When a Sn atom (in C6H18N3Sn; bonded to 3 N, and to 2 O of the surface) of the adsorbed product of the step Sn(NMe2)4 → Sn(NMe2)3* + NMe2* on bare (-111) surface of monoclinic HfO2 (coverage 0.76 per nm²) is calculated with r2SCAN+rVV10 (remark: the product may have lower forms), the shortest Sn–N bond length is 2.03 Å, the maximum Sn–N bond length is 2.13 Å, the distance from Sn to the nearest surface O atom is 1.98 Å, the largest Sn(adsorbate)–O(surface) bond distance is 2.40 Å and the height relative to the topmost heavy atom of the surface before adsorption is 1.3 Å.